crystal & case & method & remark & result \\
\hline
cubic In2O3 (Ia-3) doped with 1.9×10²¹ cm⁻³ Ge (6.25% of the In sites) & neutral dopants periodically arranged on sites of symmetry -3 with 6-fold oxygen coordination, undoped lattice constants from r2SCAN, SOC omitted & HSE06 on r2SCAN geometries & not checked against measurements; another form is close in energy, and other methods may prefer it & shift on doping of the lowest level into which the valence band edge splits -0.084 eV; spectral weight of the lowest level into which the valence band edge splits 15 %; shift on doping of the second-lowest level into which the valence band edge splits -0.017 eV; spectral weight of the second-lowest level into which the valence band edge splits 71 % \\
Rh(C2H5)(CO)2 adsorbed on the Al/Rh-terminated RhAl(110) surface & - & rev-vdW-DF2 & this method missed its lab check & formation energy (against Rh(s), CH4(g), H2O(g) and H2(g)) 3.71 eV \\
the gas-phase dissociation NH2OH → HONH + H & parent molecule: hydroxylamine & ωB97M-V//ωB97X-D3(BJ) & not checked against measurements & bond dissociation energy at 0 K 3.55 eV \\
single Pt atom on freestanding 1H-phase MoS2 monolayer with two S vacancies on opposite faces at nearest sites & - & r2SCAN+rVV10 & this method missed its lab check & binding energy (at its deepest site, against the free atom, positive if bound) 5.50 eV; energy relative to the free atom (at the transition state for passing through) -2.79 eV; energy relative to bulk Pt (at its deepest site) 0.61 eV; energy relative to bulk Pt (at the transition state for passing through) 3.32 eV; energy relative to an adatom on the pristine sheet (at its deepest site) -2.38 eV; energy relative to an adatom on the pristine sheet (at the transition state for passing through) 0.32 eV \\
gas-phase dissociative electron attachment e⁻ + TaCl5(PMe3) → TaCl4(PMe3)⁻ + Cl & - & r2SCAN-D4//ωB97X-D3(BJ) & not checked against measurements & thermochemical threshold energy at 0 K 2.20 eV \\
WZ-ZnO(10-10) (clean surface + 1.5 H_ads per nm²) & A = 1.34 nm² per surface cell & r2SCAN+rVV10 & - & mean Bader charge (added H bonded to 1 O) 0.58 e; mean H-O bond length (added H bonded to 1 O) 0.965 Å \\
Hf0.25Zr0.75O2 (polar orthorhombic Pca2₁) doped with Ba on 6.25% of the cation sublattice and charge-balanced by vacancies on 3.12% of O sites & σ = 0, single SQS configuration, Zr23Hf7Ba2O62 & r2SCAN+rVV10 & not checked against measurements & Hill bulk modulus 182 GPa; Hill shear modulus 95 GPa \\
reaction Co(CO)2* → Co(CO)* + CO* on Co/Si-terminated CoSi(100) precovered with 8.5 SiCl per nm² & lateral cell area: 1.17 nm² & harmonic transition-state theory on optB88-vdW//rev-vdW-DF2 & the same calculation in rev-vdW-DF2 missed its lab check on clean surfaces' barriers; the layer rearranges into a higher form than its reference, and a lower one may exist; the search may have missed a lower arrangement of the layer; only an estimate, as no saddle converged & log10 of the forward rate constant in s⁻¹ (200 °C) 11.8; log10 of the forward rate constant in s⁻¹ (300 °C) 12.0; log10 of the forward rate constant in s⁻¹ (400 °C) 12.2; log10 of the backward rate constant in s⁻¹ (300 °C, per site at unit coverages) 3.0 \\